According to transition-state theory on ωB97M-V//r²SCAN+rVV10, the reaction O-H* + Y(MeCp)3 → O-Y(MeCp)2* + MeCpH (Y(MeCp)3 = tris(methylcyclopentadienyl)yttrium) at a full inhibitor layer of (dimethylamino)trimethylsilane (bound by SiMe3(NMe2) + H* → SiC3H9* + C2H7N; 2.5 per nm²), less one molecule per cell, on amorphous HfO2 surface bearing 6.7 OH groups per nm² (1.19 nm² periodic slab, gas held at 10 Pa) (remark: not checked against measurements; one patch of a glass that a learned potential made; with estimated vibrations) has an Ea(from adsorbed state, 250 °C) in the Arrhenius rate law of 1.46 eV, a log10 of the forward rate constant from the adsorbed state (s⁻¹) at 250 °C of -3.3, a log10 kr (reverse reaction, kr in s⁻¹) at 250 °C of 5.9 and a log10 of the fraction of impinging molecules that react at 250 °C of -10.1.